Simulation summary

wurtzite GaN in P63mc, Mn on Ga's site next to a vacancy of N, charge -1, spin 2, about C1 symmetry, nucleus: Mn with 3 N at 2.10 to 2.14 Å, part of the defect and with the most spin by HSE06 (remark: transition-metal guests' couplings missed their lab check; may be spin-contaminated; the orbital term is left out, and may be large) => principal value of A(⁵⁵Mn) with the smallest absolute value -96.0 MHz, ⁵⁵Mn A-tensor principal component (middle by magnitude) -120 MHz, ⁵⁵Mn principal hyperfine coupling constant (largest in magnitude) -132 MHz, core-polarisation part of the ⁵⁵Mn Fermi contact term -265 MHz